low-density amorphous InGaZnO<sub>4</sub> (4.75 g/cm³), O atom (bonded to 2 In and 1 Ga; 3.66 Å from the defect) at an O vacancy holding one H (charge -1; as H on metal; the missing O was bonded to 1 In, 1 Ga and 1 Zn; nearest metals In at 2.0 Å, Zn at 2.0 Å, Ga at 2.0 Å, Ga at 3.0 Å and Zn at 3.7 Å); HSE06 on r2SCAN geometries (remark: such values missed their lab check; a learned potential made the glass; it may ionize in a larger cell; metals trap two of the electrons, and in HSE06 such forms are almost never as stable as charge +1); ¹⁷O QCC (C_Q) 5.89 MHz